Computed values

When NaBrF2 (space group P63/mmc) is calculated with BLYP, the effective mass of electrons is 0.91 m0.
We ran HISS on Rb₂Zn₂OSe₂ (space group C2/m) and found that its effective mass of electrons is 0.24 m0.
When GaSbSSe₃ (space group P1) is calculated with r²SCAN, the effective mass of electrons is 0.75 m0.
We ran PBEsol+D3 on Li12SbAs3 (space group Pm-3m) and found that its effective mass of electrons is 0.37 m0.